{"formula": "KTiPSe5", "sg": "C2/m, #12", "case": "(001) surface, 13.1 Å thick", "xc": "GGA-PBEsol", "IP [eV]": 5.52}